crystal  space group  system  method  remark  energy of formation [eV/atom]
Ta4Ag7PdCu4  I4mm  -  MACE-MPA-0 (machine-learned potential)  -  0.18
Rh$_{4}$BiP$_{3}$S$_{4}$  R3  -  GGA-PBEsol  -  -0.66
ordered Sc$_{0.2}$In$_{0.6}$Ga$_{0.2}$N  R3m  -  r²SCAN  -  -0.50
ordered PtSn$_{0.75}$Ge$_{0.25}$Se  P1  -  GGA-PBEsol  -  -0.59
Tl$_{3}$SeF  P2$_{1}$/m  -  LAK  doubtful: it includes the strain energy of another functional's geometry  -1.08
FeCo4Ni  P3m1  -  PET-OMat-S (machine-learned potential)  -  0.02
IrSnS$_{4}$  P2/m  sheet, 1L  r2SCAN+D3(BJ)  -  -0.41
SrZn$_{2}$  P6$_{3}$/mmc  -  GGA-PBEsol  -  -0.18
Nb$_{6}$AgHg$_{3}$  Amm2  -  GGA-PBEsol  -  0.06
Zr$_{2}$PbO$_{2}$  I4/mmm  -  GGA-PBEsol  -  -2.15
Fe$_{8}$Si  I4/mmm  -  HSE06  doubtful: it includes the strain energy of another functional's geometry  0.36
In$_{6}$TeS$_{2}$Se$_{3}$  P3m1  -  HSE06+D3(BJ)  doubtful: it includes the strain energy of another functional's geometry  -0.57
MgPbP2  I-42d  -  HSE06  -  -0.16
Si2SO3  C2  -  MACE-MPA-0 (machine-learned potential)  -  -2.31
Nb2WS6  C2/m  -  rVV10  -  -0.99
Fe$_{2}$CoPtB$_{2}$  Fmm2  -  r²SCAN  doubtful  -0.15